Calculated properties

PBEsol run on Cs5HBr2F2 (space group No. 12) finished: bulk elastic modulus = 13 GPa